DFT results

formula & symmetry & case & functional & remark & result \\
\hline
Sn3GeSi10 & R3m & - & r²SCAN & - & volume per atom 23.2 A^3/atom \\
Ca3SeC3 & Cmmm & - & r²SCAN & - & heat of formation -0.78 eV atom⁻¹ \\
Na4CdN2 & R-3m & - & r²SCAN & - & me* 0.22 m₀ \\
RbRaF6 & Pm-3 & +1% uniaxial strain along [001] & r²SCAN+SOC & - & volume per atom 17.4 A^3/atom \\
Gd2B & R-3m & - & SOGGA & - & heat of formation 0.08 eV atom⁻¹ \\
Sc2InGaN4 & P2/m & +2.4% biaxial strain in the (001) plane, other dimensions held & HSE & - & calculated minimum direct energy gap 3.017 eV \\
AuCuGa2Te4 & I-42m & - & optB88-vdW & - & volume per atom 30.2 A^3/atom \\
BaCu2Te2 & P-3m1 & - & GGA-PBEsol & - & lowest zone-centre optic mode frequency (negative when imaginary) 34.05 cm-1 \\
ilmenite-type CuVO3 & R-3 & - & GGA-PBEsol & - & heat of formation -1.78 eV atom⁻¹ \\
TiAuZn4 & P6/mmm & on the lattice of ZrAuZn4 & DFT-LDA & - & average DOS within approximately ±0.2 eV of the Fermi level 0.513 states/eV per atom \\
Ti4RhAu & P4/mmm & - & WC & - & average DOS within approximately ±0.2 eV of the Fermi level 0.571 states/eV per atom \\
MoSbBi & I4/mmm & - & rVV10 & - & average DOS within approximately ±0.2 eV of the Fermi level 0.572 states/eV per atom \\
V2MoCr & F-43m & +3% biaxial strain in the (001) plane, other dimensions held & r²SCAN & - & mean NN distance 2.635 angstrom; shortest Cr nearest-neighbour distance 2.635 angstrom; longest Cr bond length in the first coordination shell 2.635 angstrom \\
RbTlHfF6 & P312 & - & DFT-LDA & - & calculated band gap 4.69 eV \\
AuNi2In & I-4m2 & - & GGA-PBEsol & - & lowest zone-centre optic mode frequency (negative when imaginary) 122.9 cm-1; phonon-limited basal-plane resistivity at 300 K 10.06 uOhm cm; phonon-limited electrical resistivity ρc at 300 K 5.793 uOhm cm; dimensionless electron–phonon coupling λel-ph 0.170; mean free path of electrons at 300 K 12.94 nm \\
Zr2SnPtS8 & P3m1 & - & r²SCAN+D3(BJ) & without LO-TO splitting & highest phonon wavenumber at q = 0 (without LO–TO splitting) 366 cm-1 \\